Calculated properties

Task: estimate the PET-OMat-S (machine-learned potential) result for Cu2P [Fm-3m, #225].
Answer: K_0 115 GPa